| Formula | Symmetry | Case | Functional | Remark | Result |
|---|---|---|---|---|---|
| MgCd2PAs | P3m1 | (11-20) surface, 6.3 Å film | LDA | - | E_vac − E_VBM 5.09 eV |
| beta-InSe | - | isolated sheet, 2-layer | r2SCAN+D3(BJ) | - | lowest optical-branch frequency at the BZ center (negative for an imaginary mode) 11.26 1/cm |
| AlTaO4 | C2/m | (100) surface, 17.4 Å film | PBEsol | - | electron affinity χ 3.95 eV |
| K2Au3 intermetallic | - | (100)-cut slab, around 7 Å in thickness | PBEsol+D3(BJ) | - | E_vac − EF 3.22 eV |
| nevskite (BiSe) | P-3m1 | Cl substituting for Se (site 1 of 3), 1 in 18 | PBE+D3(BJ) | - | ΔE_sub -0.06 eV |
| WMoSe2Te2 | Pm | isolated sheet, 1L | LDA | - | E_vac − E_VBM 5.08 eV |
| InGaAl2PAs3 | Amm2 | - | HSE06 | doubtful: it includes the strain energy of another functional's geometry | ΔH_mix relative to Ga2Al2PAs3 (Amm2) and In2Al2PAs3 (Amm2) 23.08 meV atom⁻¹ |
| iron molybdenum silicide (FeMoSi2) | P2_1 | (0 0 1) slab, 4.7-Å-thick slab | PBEsol | - | magnetic moment per atom 0.62 μ_B/atom |
| Sn3S2Se4 | - | Bi_Sn center (next to 3 S and 3 Se) in a sheet, site fraction 1/9 | HSE06 | - | E_vac − E_VBM 6.51 eV |
| MnCo intermetallic | P-6m2 | (11-20) slab, 7.3-Å-thick slab | PBEsol | doubtful | average nearest-neighbor distance 2.328 Å; vertical distance between the film's topmost and bottommost nuclei 5.917 Å; minimum interatomic distance 2.311 Å |
| Mo2CSi | Pmn2_1 | - | LDA | doubtful: it includes the strain energy of another functional's geometry | ΔEf -0.10 eV/atom |
| In3PAs2(1 0 0) | Imm2 | 4.3-Å-thick slab | PBEsol | - | E_vac − E_VBM 5.20 eV |
| Ga2Al4PAs5 | P3m1 | neutral Ga_As center (site 4 of 5), 36-atom cell, chemical potentials of the pure elements | PBEsol | doubtful | ΔEf 2.91 eV |
| Mg5ZnO6 | Cm | neutral O vacancy (site 5 of 6), 36-atom cell | PBEsol | - | average outward movement of the atoms coordinating the defect site -0.009 Å; max. displacement of host atoms 0.235 Å |
| cobalt telluride (CoTe) | P6_3/mmc | (11-20) slab, 3.9-Å-thick slab | PET-OMat-S (machine-learned potential) | - | E_surf 0.20 J/m² |
| Te2GeO6(0 1 0) | P2_1/c | 10.3-Å-thick slab | PBEsol | - | E_vac − E_VBM 6.85 eV |